Simulation summary

monoclinic hafnium oxide in P2₁/c, V_O-Sn_Hf pair, O site with 3 Hf ligands, mean bond length 2.08 Å, net spin moment 0 μB when the charge is +2 and 1 μB when it is +1, metastable geometry at charge +2; HISS (remark: one charge is never the lowest (negative U); from an extrapolated curve; such barriers missed their lab check, and real ones can be far lower); classical capture barrier from the configuration-coordinate curves (electron capture at charge +2) 0.28 eV